With PBEsol, we obtain for wurtzite AlN with 8.33% Zn and 8.33% Ti on the cation sublattice ((0001) film, -1% epitaxial strain, one Al40Zn4Ti4N48 SQS supercell, single-domain state) (remark: the same calculation in r2SCAN+rVV10 missed its lab check) an effective d33 of a film clamped by its substrate, along the film normal of 4.77 pm/V.

With PBEsol, we obtain for wurtzite GaN with 16.7% Mg and 16.7% Ti on the cation sublattice ((0001) film, -2% epitaxial strain, one Ga32Mg8Ti8N48 SQS supercell, single-domain state) (remark: the same calculation in r2SCAN+rVV10 missed its lab check) an effective d33 of a film clamped by its substrate, along the film normal of 2.28 pm/V.